First-principles data

WO3 in P21/c, Ta on W's site / r²SCAN (remark: this charge state isn't settled) / Bader charge on Ta for defect charge state q = +2: 3.01 e / Bader charge on Ta for defect charge state q = -1: 3.05 e
2H-WS2 in P63/mmc, interstitial Ta / r2SCAN+rVV10 / Bader charge on Ta for defect charge state q = +2: 1.56 e / Bader charge on Ta for defect charge state q = -1: 1.35 e
zinc-blende BP in F4̄3m, tantalum in an interstitial position / r²SCAN / Bader charge on Ta for defect charge state q = +2: 1.31 e / Bader charge on Ta for defect charge state q = +1: 1.22 e / Bader charge on Ta for defect charge state q = 0: 1.12 e / Bader charge on Ta for defect charge state q = -1: 1.09 e
ordered Ga₀.₁₂₅Al₀.₈₇₅N in Cm, tantalum in an interstitial position, alloy with an ordered atomic arrangement / r²SCAN / Bader charge on Ta for defect charge state q = +5: 2.52 e / Bader charge on Ta for defect charge state q = +3: 1.60 e / Bader charge on Ta for defect charge state q = +1: 1.37 e / Bader charge on Ta for defect charge state q = 0: 1.73 e / Bader charge on Ta for defect charge state q = -1: 1.56 e
ceria (CeO2) in Fm-3m, Ta on Ce's site / r²SCAN (remark: this charge state isn't settled) / Bader charge on Ta for defect charge state q = +2: 3.01 e
B-Nb2O5 in C2/c, Ta on Nb's site / r²SCAN (remark: this charge state isn't settled) / Bader charge on Ta for defect charge state q = +2: 2.99 e
ordered Hf₀.₅Zr₀.₅O₂ in Cmmm, tantalum substituting for zirconium / r²SCAN (remark: this charge state isn't settled) / Bader charge on Ta for defect charge state q = -2: 2.25 e / Bader charge on Ta for defect charge state q = -3: 2.13 e
YAG (Y₃Al₅O₁₂) in Ia3̄d, tantalum in an interstitial position / r²SCAN / Bader charge on Ta for defect charge state q = +5: 2.95 e / Bader charge on Ta for defect charge state q = +4: 2.53 e / Bader charge on Ta for defect charge state q = +3: 1.96 e / Bader charge on Ta for defect charge state q = +2: 1.36 e / Bader charge on Ta for defect charge state q = -1: 1.39 e
beta-SiC, tantalum substituting for carbon / r²SCAN / Bader charge on Ta for defect charge state q = +3: 1.13 e / Bader charge on Ta for defect charge state q = +2: 0.47 e / Bader charge on Ta for defect charge state q = +1: 0.09 e
γ-InSe, tantalum in an interstitial position / r2SCAN+rVV10 / Bader charge on Ta for defect charge state q = +3: 1.61 e / Bader charge on Ta for defect charge state q = +2: 1.36 e / Bader charge on Ta for defect charge state q = +1: 1.35 e / Bader charge on Ta for defect charge state q = -1: 1.23 e
2H-AlN, tantalum substituting for aluminum / r²SCAN / Bader charge on Ta for defect charge state q = +2: 2.56 e / Bader charge on Ta for defect charge state q = +1: 2.20 e / Bader charge on Ta for defect charge state q = 0: 1.80 e / Bader charge on Ta for defect charge state q = -1: 1.38 e
ordered PbZr₀.₅Ti₀.₅O₃ in R3m, tantalum in an interstitial position / r²SCAN (remark: the guest may have taken a host atom's site; this charge state isn't settled) / Bader charge on Ta for defect charge state q = +5: 3.06 e / Bader charge on Ta for defect charge state q = +4: 3.05 e / Bader charge on Ta for defect charge state q = +3: 3.04 e
wurtzite BeO, tantalum substituting for beryllium / r²SCAN / Bader charge on Ta for defect charge state q = +3: 2.93 e / Bader charge on Ta for defect charge state q = +2: 2.49 e / Bader charge on Ta for defect charge state q = +1: 1.99 e / Bader charge on Ta for defect charge state q = -1: 0.81 e / Bader charge on Ta for defect charge state q = -3: -0.67 e / Bader charge on Ta for defect charge state q = -4: -1.35 e